Compound	System	Method	Remark	Energy of the transition state less that on the clean surface, both relative to the gas [eV]
SiHCl3* dissociating to SiHCl2* + Cl* on Co/Si-terminated CoSi(100) at 0.6 iPr-dad/nm²	1.56 nm² cell, iPr-dad: 1,4-diisopropyl-1,4-diazabutadiene	optB88-vdW//rev-vdW-DF2	the same calculation in rev-vdW-DF2 missed its lab check on clean surfaces' barriers; the clean surface's value is doubtful; the clean surface's cell may differ in width	-0.32